Computed values

- 4H-SiC, arsenic–fluorine complex (As(Si)–F(C)), 4H polytype, charge +1, spin 1/2, on the hexagonal site of Si and the quasi-cubic site of C, about C1 symmetry, nucleus: Si with 4 C at 1.88 to 1.90 Å, 3.11 Å from the atom with the most spin: HSE06 (remark: the isotropic part lacks core polarization) ²⁹Si a_iso -26.5 MHz, axial spin-dipolar term b of the ²⁹Si A-tensor (A∥ = a_iso + 2b) -2.03 MHz
- diamond cubic Si (Fd-3m), Au on Si's site next to Sb on Si's site, charge +1, spin 1/2, about Cs symmetry, nucleus: Si with 4 Si at 2.35 to 2.37 Å, 6.07 Å from the atom with the most spin, mean of 2 alike: PBEsol on HSE06 geometries (remark: the ground state is unsure; the isotropic part lacks core polarization) ²⁹Si a_iso -13.6 MHz, axial spin-dipolar term b of the ²⁹Si A-tensor (A∥ = a_iso + 2b) -4.08 MHz